First-principles data

formula	case	method	remark	ΔE‡_elec(gas) contribution to ΔG‡ (25 °C) [kJ/mol]	continuum solvation component of the Gibbs free energy barrier at 25 °C [kJ/mol]	ZPE correction to the activation free energy at 25 °C [kJ/mol]	ΔH‡_thermal (25 °C, excl. ZPE) [kJ/mol]	entropic component of the activation free energy (−TΔS, 25 °C) [kJ/mol]
aqueous-phase Si–N bond cleavage by H2O in the silicon nitride model cluster Si(NHSiH3)2(NH2)-NH2	in neat water with 3 additional explicit waters, associative route	ωB97M-V/SMD//B3LYP-D4	this method missed its lab check; ωB97M-V's Si-N barriers are far below those from measured etch rates	41.9	-11.2	5.3	-1.6	47.4
Si-N bond breaking by 2 HF (aqueous, Si3N4 cluster model SiF3-N(SiH3)2)	3 more waters included explicitly, 1 mol dm⁻³ etchant with its components already associated, proceeds associatively	ωB97M-V/SMD//B3LYP-D4	this method missed its lab check; ωB97M-V's Si-N barriers are far below those from measured etch rates	-4.2	-19.0	6.0	-0.7	57.3
the aqueous cleavage of the Zr-N bond of Zr(OH)3-NH2 (a cluster model of the oxidised surface of a nitride of Zr) by HF	3 further explicit waters, etchant at 1 mol/L, a path on which the metal first binds the new group	ωB97M-V/SMD//B3LYP-D4	this method missed its lab check; the metal has fewer neighbors than in many solids, so may react far more easily than its film; the metal may hold too few waters; ωB97M-V's barriers on metals are below measured ones	52.0	-2.6	-0.4	-1.7	2.3
aqueous-phase oxidation of GeH(GeH3)2-SiH3 (a model cluster for SiGe) with H2O2 at the Ge-Si bond	microsolvated by 3 additional H2O, c(etchant) = 1 mol/L, oxidation in multiple steps	ωB97M-V/SMD//B3LYP-D4	this method missed its lab check; ωB97M-V's barriers for Ge and SiGe are far above those from measured etch rates	53.0	22.9	-0.6	-3.5	59.8
Si-N scission by HF with H3O⁺ (aqueous, H-rich nitride or polysilazane cluster model SiH2(NH2)-NHSiH3)	3 more waters included explicitly, 1 mol dm⁻³ etchant with its components already associated, proceeds associatively	ωB97M-V/SMD//B3LYP-D4	this method missed its lab check; probably overstates the barrier, as another protonated group would leave first; ωB97M-V's Si-N barriers are far below those from measured etch rates	25.0	9.8	-9.5	2.1	-6.6
aqueous cleavage of the Si-H bond of Si(AsH2)(SiH3)(OH)-H (a cluster model of silicon with arsenic) by HF2⁻	3 additional explicit water molecules, 1 M etchant, associative mechanism	ωB97M-V/SMD//B3LYP-D4	this method missed its lab check	-82.8	81.9	2.7	-0.6	55.9
the aqueous cleavage of the Si-O bond of Si(OSiH3)F2-OSiH3 (a cluster model of SiO2) by water (helped by acetic acid)	3 further explicit waters, etchant at 1 mol/L, associative path	ωB97M-V/SMD//B3LYP-D4	this method missed its lab check	41.1	-54.4	-2.9	-4.1	66.8
aqueous oxidation of the Si-H bond of Si(SiH3)(NH2)(OH)-H (a cluster model of silicon with nitrogen) by H2O2	microsolvated by 3 additional H2O, c(etchant) = 1 mol/L, oxidation in multiple steps	ωB97M-V/SMD//B3LYP-D4	this method missed its lab check; probably overstates the barrier, as another protonated group would leave first; probably too high, as this functional overestimates saddles with a long O-O bond	89.2	7.9	-7.8	-0.5	1.3
the aqueous cleavage of the B-O bond of B(OH)2-OSi(OH)3 (a cluster model of borosilicate glass) by HF	3 further explicit waters, etchant at 1 mol/L, associative path	ωB97M-V/SMD//B3LYP-D4	this method missed its lab check	-14.6	3.2	6.1	-3.5	59.4
aqueous-phase oxidation of GeH2(OH)-SnH3 (a cluster representing GeSn) at the Ge-Sn bond by the HO2⁻ ion	one-step oxidation pathway at c_etchant = 1 M, model with 3 additional explicit H₂O	ωB97M-V/SMD//B3LYP-D4	this method missed its lab check	-80.7	97.2	2.4	1.6	47.7
the aqueous cleavage of the Si-Si bond of Si(AsH2)(SiH3)(OH)-SiH3 (a cluster model of silicon with arsenic) by F⁻	3 further explicit waters, etchant at 1 mol/L, associative path	ωB97M-V/SMD//B3LYP-D4	this method missed its lab check	-84.3	87.3	6.9	-1.7	58.3
wet-chemical oxidation of the Ge-Ge bond in a GeHF2-GeH3 cluster representing germanium by aqueous HO2⁻	microsolvated by 3 additional H2O, c(etchant) = 1 mol/L, oxidation in multiple steps	ωB97M-V/SMD//B3LYP-D4	this method missed its lab check; probably too high, as this functional overestimates saddles with a long O-O bond; ωB97M-V's barriers for Ge and SiGe are far above those from measured etch rates	90.5	17.7	-9.7	0.7	0.1
Si–O bond cleavage in the silicon oxynitride cluster model Si(NH2)3-OSiH3 by OH⁻ in aqueous solution	3 additional explicit water molecules, 1 M etchant, associative mechanism	ωB97M-V/SMD//B3LYP-D4	this method missed its lab check	-34.9	23.1	16.6	-7.2	69.1
cleavage of the Si–O bond by H3PO4 in water for the Si(OSiH3)2F-OSiH3 cluster model of SiO2	3 additional explicit water molecules, 1 M etchant, associative mechanism	ωB97M-V/SMD//B3LYP-D4	this method missed its lab check	-103.4	78.2	13.9	-5.3	73.7
HF-assisted hydrolysis of the Si-Br bond of SiH(SiH3)2-Br (cluster model of halogen-etched Si) in water	3 additional explicit water molecules, 1 M etchant, associative mechanism	ωB97M-V/SMD//B3LYP-D4	this method missed its lab check; rough, as its top isn't a saddle	-28.3	6.3	4.4	2.4	46.8
the aqueous cleavage of the Ge-N bond of Ge(OH)3-NHGeH3 (a cluster model of germanium oxynitride) by HCl	3 further explicit waters, etchant at 1 mol/L, its parts already together, associative path	ωB97M-V/SMD//B3LYP-D4	this method missed its lab check	50.2	-4.2	-6.9	-0.4	0.3
aqueous oxidation of the Si-Si bond of SiH(OSiH3)2-SiH3 (a cluster model of silicon's native oxide) by H2O2	microsolvated by 3 additional H2O, c(etchant) = 1 mol/L, oxidation in multiple steps	ωB97M-V/SMD//B3LYP-D4	this method missed its lab check	-8.4	49.9	4.1	-5.1	66.5
the aqueous cleavage of the Si-O bond of Si(NHSiH3)2(OH)-OSiH3 (a cluster model of silicon oxynitride) by HF2⁻	3 further explicit waters, etchant at 1 mol/L, associative path	ωB97M-V/SMD//B3LYP-D4	this method missed its lab check	-110.7	78.9	14.1	-4.9	68.2
aqueous cleavage of the Si-N bond of Si(NH2)-NH at a corner of the cage Si4(NH)6, whose other corners bear H (a cluster model of silicon nitride) by acid hydrolysis with H3O⁺	3 additional explicit water molecules, 1 M etchant, associative mechanism	ωB97M-V/SMD//B3LYP-D4	this method missed its lab check; ωB97M-V's Si-N barriers are far below those from measured etch rates	13.2	-6.8	2.7	-2.6	5.9
the aqueous cleavage of the In-N bond of In(OH)2(H2O)-NHIn(OH)2(H2O) (a cluster model of InN) by HCl	3 further explicit waters, etchant at 1 mol/L, its parts already together, a path on which the metal first binds the new group	ωB97M-V/SMD//B3LYP-D4	this method missed its lab check; the metal has fewer neighbors than in many solids, so may react far more easily than its film; the metal may hold too few waters; ωB97M-V's barriers on metals are below measured ones; forms with a further bridge, which can be much lower, were left out	49.7	14.9	-4.8	-0.5	0.2
Si–O bond cleavage in SiF3-OSi(OH)3 (a cluster model of SiO2) by F⁻ in aqueous solution	3 additional explicit water molecules, 1 M etchant, associative mechanism	ωB97M-V/SMD//B3LYP-D4	this method missed its lab check	103.6	-60.1	-9.0	-6.2	13.9
Ge–O scission in Ge(OH)3-OH by H3PO4(aq)	3 additional explicit water molecules, 1 M etchant, associative mechanism	ωB97M-V/SMD//B3LYP-D4	this method missed its lab check	-118.0	95.8	1.2	-4.5	64.1
the aqueous cleavage of the Ge-Ge bond of GeH2(GeH3)-GeH3 (a cluster model of germanium) by water (helped by NH3)	3 further explicit waters, etchant at 1 mol/L, direct path with no adduct	ωB97M-V/SMD//B3LYP-D4	this method missed its lab check; ωB97M-V's barriers for Ge and SiGe are far above those from measured etch rates	118.2	-17.4	-8.1	-0.4	52.7
Y–O bond cleavage by F⁻ in the yttrium silicate cluster model Y(OH)2(H2O)-OSi(OH)3 in aqueous solution	1 M etchant, 3 more waters treated explicitly, bond from the metal to the incoming group forms first	ωB97M-V/SMD//B3LYP-D4	this method missed its lab check; rough, as its top isn't a saddle; the metal has fewer neighbors than in many solids, so may react far more easily than its film; the metal may hold too few waters; ωB97M-V's barriers on metals are below measured ones; forms with a further bridge, which can be much lower, were left out	52.2	-13.6	-0.4	-3.4	6.7